Computed values

We ran r2SCAN on a Zn atom (bonded to 4 O; 2.93 Å from the defect) at interstitial H (charge -1; as a hydroxyl; nearest metals Ga at 2.3 Å, Zn at 2.4 Å, In at 2.6 Å, Zn at 2.9 Å and In at 3.0 Å) in underdense amorphous InGaZnO$_{4}$ of density 4.75 g/cm³ (remark: not checked against measurements; a learned potential made the glass; metals trap two of the electrons, and in HSE06 such forms are almost never as stable as charge +1; without the cell's charged background, about 0.2 eV higher per unit of positive charge; with the core hole its sign may differ) and found that its initial-state ΔBE(Zn 1s) vs. the Zn mean in the defect-free film is -0.48 eV and its initial-state contribution to the Zn 1s binding energy shift, referenced to the same atom with no defect present is -0.20 eV.